β-GeSe2 [P21/c]; a photodiode's simulation (drift-diffusion, with HSE06's gap and AMSET on r2SCAN's bands); PD bandwidth: 1.00 GHz; bandwidth-efficiency product (BEP): 1.00 GHz; saturation photocurrent density: 38.3 A/cm²; quantum efficiency at a wavelength of 355 nm: 100 %
rhombohedral ZnInAsTe [R3m]; a photodiode's simulation (drift-diffusion, with HSE06's gap and AMSET on r2SCAN's bands); PD bandwidth: 10.51 GHz; bandwidth-efficiency product (BEP): 10.51 GHz; saturation photocurrent density: 1310.2 A/cm²; quantum efficiency at a wavelength of 355 nm: 100 %
orthorhombic TlIBr [Pnna], wavelength: 355, thickness: 2000, diameter: 50, bias: 3, gap: HSE06, bands: semilocal; a photodiode's simulation (drift-diffusion, with HSE06's gap and AMSET on r2SCAN's bands); PD bandwidth: 0.58 GHz; quantum efficiency at a wavelength of 355 nm: 100 %; bandwidth-efficiency product (BEP): 0.58 GHz; saturation photocurrent density: 31.2 A/cm²